DFT results

With HSE06 on r2SCAN geometries, we obtain for a Ga atom (bonded to 4 O; 3.99 Å from the defect) at interstitial H (charge -1; as H on metal; nearest metals Ga at 1.8 Å, In at 2.0 Å, Zn at 2.3 Å, Ga at 2.9 Å and In at 3.2 Å) in amorphous InGaZnO4 (remark: such values missed their lab check; a learned potential made the glass; usually not the lowest form at this charge; includes a lasting rearrangement of the glass) a ⁷¹Ga QCC (C_Q) of -14.3 MHz.